| compound | case | method | remark | net spin on all the C atoms [electrons] | net spin on all the Ga atoms [electrons] | net spin on all the H atoms [electrons] | net spin on all the Si atoms [electrons] |
|---|---|---|---|---|---|---|---|
| 4H-carborundum | Ga on the Si site paired with a H interstitial defect (Ga_Si–H_i), 4H, k site of the Si sublattice, charge state -1 with S = 1/2, near-Cs symmetry | DD-PBE0 on HSE06 geometries | this charge is never the stable one | 0.35 | 0.01 | 0.47 | 0.17 |